crystal & symmetry & case & functional & remark & ionization energy [eV] \\
\hline
SiS$_{2}$(010) slab & Pna2$_{1}$, orthorhombic & film 11.6 angstroms in thickness & optB88-vdW & - & 6.87 \\
GeSi5 & P2/c & (010) surface, 10.9 Å film, hydrogen-capped & optB88-vdW & doubtful: the cell's symmetry or starting geometry may have kept it from a lower structure & 5.04 \\
LiAlH$_{4}$(001) slab & I4$_{1}$/a, tetragonal & film 10.4 angstroms in thickness & DFT-HSE06 & - & 7.28 \\
Rb$_{2}$TeBr$_{6}$(101) slab & I4/m, tetragonal & film 12.4 angstroms in thickness & DFT-HSE06 & - & 6.60 \\
CaPbO3 & Pnma & (001) surface, 5.7 Å film & DFT-HSE06 & - & 6.16 \\
Al$_{2}$BAs$_{3}$(010) slab & Imm2, orthorhombic & film 11.4 angstroms in thickness & HISS+SOC & - & 5.26 \\
wolframite-type MgMoO$_{4}$(001) slab & P2/c, monoclinic & film 4.9 angstroms in thickness & DFT-PBEsol & - & 7.74 \\
Mg$_{3}$WO$_{6}$(010) slab & P2$_{1}$/c, monoclinic & film 10.6 angstroms in thickness & MS1 & - & 5.83 \\
CeCs$_{2}$Cl$_{6}$ & P-3m1 & (0001) slab, film 6.0 angstroms in thickness & DFT-PBEsol & - & 7.03 \\
SrTiF$_{6}$(11-20) slab & R-3m, rhombohedral & film 14.3 angstroms in thickness & DFT (LDA) & - & 9.42 \\
HfPtS3Se & Pm & sheet, 1 layer & HSE03 & doubtful & 6.48 \\
Cu$_{2}$SiTe$_{3}$(010) slab & Cc, monoclinic & film 18.7 angstroms in thickness & DFT-HSE06 & - & 5.30 \\